Calculations on the (001) surface of MoGe2O6 [C2/c] (10.6 Å film) with r2SCAN yield a mean nearest-neighbour distance of 1.746 Å, a film thickness (nucleus to nucleus) of 10.14 Å and a closest atom–atom distance of 1.699 Å.
With r2SCAN, we obtain for intermetallic CoSn4(100) [P4/nbm] (9.3 Å thick) a mean nearest-neighbour distance of 2.521 Å, a film thickness (nucleus to nucleus) of 8.714 Å and a closest atom–atom distance of 2.470 Å.
Calculations on an ultrathin sheet of TaPt3TeSe7 [Pm] (number of layers: 2) with r2SCAN+D3(BJ) yield a mean nearest-neighbour distance of 2.519 Å, a distance between the outermost atomic planes of 9.485 Å and a mean interlayer spacing ⟨d⟩ of 5.794 Å.
With r2SCAN, we obtain for intermetallic AuCu4(101) [I4/mmm] (10.7 Å thick) a mean nearest-neighbour distance of 2.496 Å, a film thickness (nucleus to nucleus) of 9.686 Å and a closest atom–atom distance of 2.402 Å.
Calculations on the (10-11) surface of WPd4 [R-3m] (4.8 Å film) with r2SCAN yield a mean nearest-neighbour distance of 2.621 Å, a film thickness (nucleus to nucleus) of 4.622 Å and a closest atom–atom distance of 2.538 Å.
With r2SCAN, we obtain for intermetallic CaYAuAg(110) [F-43m] (10.1 Å thick) a mean nearest-neighbour distance of 2.978 Å, a film thickness (nucleus to nucleus) of 8.097 Å and a closest atom–atom distance of 2.915 Å.
With r2SCAN, we obtain for the (001) face of sodium rhenium oxide NaReO4 [I4_1/a] (8.7 Å thick) a mean nearest-neighbour distance of 1.863 Å, a film thickness (nucleus to nucleus) of 7.834 Å and a closest atom–atom distance of 1.731 Å.
Calculations on intermetallic TiNbMo4Ru2(11-20) [R-3m] (6.6 Å thick) with r2SCAN yield a mean nearest-neighbour distance of 2.622 Å, a film thickness (nucleus to nucleus) of 4.635 Å and a closest atom–atom distance of 2.532 Å.
With r2SCAN, we obtain for intermetallic Ta2NbAl2(100) [P4/mbm] (13.9 Å thick) a mean nearest-neighbour distance of 2.606 Å, a film thickness (nucleus to nucleus) of 12.65 Å and a closest atom–atom distance of 2.496 Å.
Calculations on the (110) surface of Ta2WMn [Fm-3m] (4.4 Å film) with PBEsol yield a mean nearest-neighbour distance of 2.502 Å, a film thickness (nucleus to nucleus) of 2.213 Å and a closest atom–atom distance of 2.461 Å.
With HSE06, we obtain for SrSbS2I(110) [P2_1/m] (12.6 Å thick) a mean nearest-neighbour distance of 2.699 Å, a film thickness (nucleus to nucleus) of 11.47 Å and a closest atom–atom distance of 2.372 Å.
Calculations on the (100) surface of TlHfS2Cl [P21/m] (16.0 Å film) with HSE06 yield a mean nearest-neighbour distance of 2.614 Å, a film thickness (nucleus to nucleus) of 14.17 Å and a closest atom–atom distance of 2.429 Å.
Calculations on an ultrathin sheet of CdTlFBr2 [P2_1/m] (layer count 1) with r2SCAN+rVV10 yield a mean nearest-neighbour distance of 2.514 Å, a distance between the outermost atomic planes of 4.590 Å, a length of lattice vector a of 3.960 Å and a unit-cell parameter b of 9.720 Å.
Calculations on intermetallic Ru2NiCu(110) [P4/mmm] (5.4 Å thick) with r2SCAN yield a mean nearest-neighbour distance of 2.506 Å, a film thickness (nucleus to nucleus) of 3.517 Å and a closest atom–atom distance of 2.490 Å.
Calculations on intermetallic ScAg2Zn(001) [Cmcm] (6.9 Å thick) with r2SCAN yield a mean nearest-neighbour distance of 2.832 Å, a film thickness (nucleus to nucleus) of 4.640 Å and a closest atom–atom distance of 2.807 Å.
With PBEsol, we obtain for intermetallic Mg4Co(001) [C2/c] (3.9 Å thick) a mean nearest-neighbour distance of 2.485 Å, a film thickness (nucleus to nucleus) of 2.961 Å and a closest atom–atom distance of 2.170 Å.